Calculations on P21/c Hf0.5Zr0.5O2 co-doped with 6.25% Al and 6.25% Ga on the cation sublattice, charge-compensated by vacancies on 3.12% of O sites (fully relaxed Hf14Zr14Al2Ga2O62 supercell, one special quasi-random structure) with DFT (LDA) (remark: not checked against measurements) yield a mean electronic dielectric constant of 4.95. With DFT-r2SCAN, we obtain for monoclinic Hf0.5Zr0.5O2 (P21/c) alloyed with Gd and Ta at 6.25% and 6.25% of the metal sites, respectively (fully relaxed Hf14Zr14Gd2Ta2O64 supercell, one special quasi-random structure) (remark: not checked against measurements) a mean electronic dielectric constant of 4.72. Calculations on aluminum-doped Hf0.5Zr0.5O2 in the polar Pca2_1 phase, Al on 6.25% of cation sites with compensating V_O on 1.56% of O sites ((111) film, -2% biaxial strain, one Hf15Zr15Al2O63 SQS) with DFT-r2SCAN (remark: not checked against measurements; the polar phase is strongly distorted) yield a mean electronic dielectric constant of 4.74. Calculations on monoclinic (P21/c) HfO2 with Si on 6.25% of the cation sites and Ce on 6.25% of the cation sites (stress-free, one quasi-random Hf28Si2Ce2O64 cell) with DFT-r2SCAN (remark: not checked against measurements) yield a mean electronic dielectric constant of 4.57. Calculations on tetragonal P42/nmc Hf0.5Zr0.5O2 with Si substituting 6.25% of the cations (on a (111) polar-phase template at -2% epitaxial strain, in its own energetically favored orientation, one Hf15Zr15Si2O64 quasirandom configuration) with DFT-PBEsol (remark: not checked against measurements; the tetragonal cell is distorted, and is tetragonal only on average) yield a mean electronic dielectric constant of 5.17. Calculations on polar orthorhombic (Pca21) ZrO2 with Al on 3.12% of the cation sites, Y on 3.12% of the cation sites and compensating vacancies on 1.56% of the O sites (stress-free, one quasi-random Zr30AlYO63 cell) with DFT (LDA) (remark: not checked against measurements) yield a mean electronic dielectric constant of 5.36. With DFT (LDA), we obtain for P42/nmc tetragonal ZrO2, Mn on 6.25% of cation sites, compensating O vacancies on 3.12% of O sites (fully relaxed Zr30Mn2O62 supercell, one special quasi-random structure) (remark: not checked against measurements) a mean electronic dielectric constant of 5.64. With DFT-r2SCAN, we obtain for t-HfO2 (space group P42/nmc) co-doped with 6.25% Y and 3.12% Ti on cation sites plus 1.56% compensating V_O per O site (fully relaxed Hf29Y2TiO63 supercell, one special quasi-random structure) (remark: not checked against measurements) a mean electronic dielectric constant of 4.71. Calculations on tetragonal (P42/nmc) HfO2 co-doped with 6.25 at.% La and 3.12 at.% Mo (cation basis) (fully relaxed Hf29La2MoO64 supercell, one special quasi-random structure) with DFT-HSE06 (remark: not checked against measurements; the tetragonal cell is distorted, and is tetragonal only on average) yield a mean electronic dielectric constant of 4.43. Calculations on monoclinic ZrO2, space group P21/c, with Sn substituted on 6.25% of the cation sublattice (fully relaxed Zr30Sn2O64 supercell, one special quasi-random structure) with r2SCAN+rVV10 (remark: not checked against measurements) yield a mean electronic dielectric constant of 4.87. Calculations on Y-doped t-ZrO2 (P42/nmc, 6.25% cation substitution, 1.56% of O sites vacant for charge compensation, dopants filling successive cation planes normal to the polar-phase c axis) (Zr30Y2O63 cell at its equilibrium lattice parameters) with DFT-HSE06 yield a mean electronic dielectric constant of 4.67. With DFT (LDA), we obtain for monoclinic HfO2, space group P21/c, doped with cobalt (3.12% of cation sites) and containing 1.56% compensating oxygen vacancies (fully relaxed Hf31CoO63 supercell, one special quasi-random structure) (remark: not checked against measurements; the gap is narrow, which makes responses unsure) a mean electronic dielectric constant of 5.02.